Calculated properties

Mg3TaTi2Os6 in #65
functional: r2SCAN
mean distance from Ti to its 8 nearest neighbours: 2.655 Å

Sr3Mg2Cu2As4 in #164, In atom occupying a Mg lattice site (In_Mg), 1 out of 8
functional: LDA
remark: doubtful: it includes the strain energy of another functional's geometry
substitution energy: 1.53 eV

TaNb2Mo3 in #123
functional: r2SCAN-L
remark: doubtful: it includes the strain energy of another functional's geometry
formation energy: -0.15 eV/atom

SrCaHgP2 in #36, (100)-oriented surface, 8.5 Å thick film
functional: r2SCAN+D4
calculated smallest direct gap: 1.045 eV

TaSn2 in #181
functional: PET-MAD-S 1.6 (machine-learned potential)
formation energy: 0.11 eV/atom

TiNbSi2As2 in #99, Mn atom occupying a Ti lattice site (Mn_Ti), 1 out of 4
functional: vdW-DF2
remark: doubtful: it includes the strain energy of another functional's geometry
substitution energy: 1.76 eV

Nb3Ti5C8 in #160
functional: PBEsol
formation energy: -0.83 eV/atom

Au6Ag2In in #12, (100)-oriented surface, 8.7 Å thick film
functional: HISS
remark: doubtful
work function: 4.67 eV

alpha-LiN3, (010)-oriented surface, 8.2 Å thick film
functional: optB86b-vdW
electron affinity: 2.06 eV

GaAlSe3 in #12, 2D sheet, 2-layer slab
functional: HSEsol
calculated smallest direct gap: 2.456 eV

SrAgP in P63/mmc
functional: HSE06
calculated smallest direct gap: 0.879 eV

VIr3 in #221, Zr atom occupying a vanadium lattice site (Zr_V), 12.5% Zr doping
functional: r2SCAN
lattice constant a: 3.829 Å
mean distance from the doped site to its 12 nearest neighbours: 2.770 Å
change in volume per atom: 1.531 %

Ni6In2N in #123, neutral Ni vacancy defect (Vac_Ni) (13-fold site), 36-atom cell, chemical potentials of the pure elements
functional: r2SCAN+rVV10
formation energy: 0.69 eV

PtNi3 in #65, neutral Ni vacancy defect (Vac_Ni) (site 2 of 3), 32-atom supercell, Ni-rich conditions
functional: GAM
remark: doubtful: it includes the strain energy of another functional's geometry
formation energy: 1.76 eV

InGa3N2As2 in Pm, Sn substituting for As (next to 3 Ga and 1 In), 1 in 8
functional: PBEsol
density of states within about 0.4 eV of the Fermi level: 0.141 states/eV per atom

Nb2Fe in #140
functional: PBEsol+SOC
density of states within about 0.2 eV of the Fermi level: 1.073 states/eV per atom

La3NTeSe in P21/m, (010) surface, 8.4 Å film
functional: HSE06
calculated band gap: 0.00 eV

Cs2MoOBr5 in I4mm, (100) surface, 15.0 Å film
functional: PBEsol
electron affinity: 4.86 eV

HfZrPtSe6 in Cm, Cr substituting for Pt, 16.7% Cr
functional: HSE06
largest spin moment on one atom: 3.103 μB

ZrTiN2H2 in #99
functional: LDA
volume: 10.0 Å³/atom

Y2MnGa3 in #194
functional: HSEsol
density of states within about 0.4 eV of the Fermi level: 0.447 states/eV per atom
spin polarisation near the Fermi level: 14.79 %
largest spin moment on one atom: 4.184 μB

TiRu2IrCo4 in #12, neutral Ti vacancy defect (Vac_Ti), periodic cell with 32 atoms
functional: HSE12
remark: doubtful: the cells may be in different spin or electronic states, so their differences needn't come from the stated change
net spin moment of the cell: 37.09 μB

Mg4PdAg2 in #166, Cd atom occupying an Ag lattice site (Cd_Ag), 1 out of 8
functional: mBEEF
density of states within about 0.4 eV of the Fermi level: 0.310 states/eV per atom

Ga2S3 in #8, (010)-oriented surface, 5.5 Å thick film
functional: WC
remark: doubtful: it includes the strain energy of another functional's geometry
surface energy: 0.57 J/m2